Within RPBE//rev-vdW-DF2, the reaction Rh(acac)* + H* → Rh* + Hacac* on Rh(211) (Hacac: acetylacetone (enol), acac: acetylacetonate) (remark: this method puts whole depositions too far uphill) is found to have a reaction energy with each species adsorbed separately of 0.16 eV. the gas-phase dissociative ionization e⁻ + AlMe2(OH2) → AlMe(OH2)⁺ + CH3 + 2 e⁻ was studied in CCSD(T)//ωB97X-D3(BJ) (remark: not checked against measurements), where its thermochemical reaction threshold ΔE(0 K) equals 8.67 eV. Within PBE0-D3(BJ), the gas-phase reaction ZnCl(NiPr2) → ZnCl + NiPr2 is found to have a Zn-N internuclear distance to the outgoing ligand in the undissociated reactant of 1.802 Å, a summed Wiberg-Mayer bond order to the departing ligand of 0.55, a reciprocal of the compliance constant of the bond that breaks of 350 N/m, a Q_Bader(L), L = leaving ligand, reactant geometry of -0.48 e and a D_e to unrelaxed fragments of 297 kJ mol⁻¹. the (334)[1-10] STGB in C11b WSi2 was studied in PBEsol (remark: not checked against measurements), where its W_sep (work of separation) equals 3.50 J/m².